cubic indium sesquioxide, Si dopant on an In site paired with a Zn dopant on an In site (Si$_{\mathrm{In}}$–Zn$_{\mathrm{In}}$), charge +1, spin 1/2, on the In site with 6 O at a mean 2.19 Å and the In site with 6 O at a mean 2.19 Å, about C1 symmetry, nucleus: In with 6 O at 2.12 to 2.33 Å, 2.12 Å from the atom with the most spin
functional: DFT-HSE06
remark: a lower, rearranged state exists; the isotropic part lacks core polarization
principal ¹¹⁵In hyperfine coupling constant of smallest magnitude: -137 MHz
indium-115 hyperfine tensor eigenvalue with the second-largest absolute value: -137 MHz
¹¹⁵In hyperfine A-tensor eigenvalue with the largest absolute value: -151 MHz

IGZO in P2/m, no. 10, Li dopant on a Zn site paired with a W dopant on an In site (Li$_{\mathrm{Zn}}$–W$_{\mathrm{In}}$), Ga and Zn ordered in rows, charge +1, spin 1/2, on the In site with 6 O at a mean 2.19 Å, about C1 symmetry, nucleus: In with 6 O at 2.14 to 2.26 Å, 3.34 Å from the atom with the most spin
functional: DFT-HSE06
remark: sensitive to the k-mesh; the isotropic part lacks core polarization
principal ¹¹⁵In hyperfine coupling constant of smallest magnitude: 374 MHz
indium-115 hyperfine tensor eigenvalue with the second-largest absolute value: 376 MHz
¹¹⁵In hyperfine A-tensor eigenvalue with the largest absolute value: 392 MHz

wurtzite gallium(III) nitride in P6$_3$mc, no. 186, F dopant on a N site paired with an In dopant on a Ga site (F$_{\mathrm{N}}$–In$_{\mathrm{Ga}}$), charge +1, spin 1/2, about Cs symmetry, nucleus: In with 3 N at 2.12 Å, part of the defect and with the most spin
functional: DFT-HSE06
remark: this charge is never the stable one; the isotropic part lacks core polarization
principal ¹¹⁵In hyperfine coupling constant of smallest magnitude: 3304 MHz
indium-115 hyperfine tensor eigenvalue with the second-largest absolute value: 3308 MHz
¹¹⁵In hyperfine A-tensor eigenvalue with the largest absolute value: 3670 MHz

zinc blende indium(III) phosphide in F$\bar{4}$3m, no. 216, C dopant on a P site paired with a missing P atom (C$_{\mathrm{P}}$–v$_{\mathrm{P}}$), charge +1, spin 1/2, about Cs symmetry, nucleus: In with 4 P at 2.55 to 2.59 Å, 4.11 Å from the atom with the most spin, mean of 2 alike
functional: DFT-HSE06
remark: this charge is never the stable one; the isotropic part lacks core polarization
principal ¹¹⁵In hyperfine coupling constant of smallest magnitude: 53.0 MHz
indium-115 hyperfine tensor eigenvalue with the second-largest absolute value: 54.0 MHz
¹¹⁵In hyperfine A-tensor eigenvalue with the largest absolute value: 64.2 MHz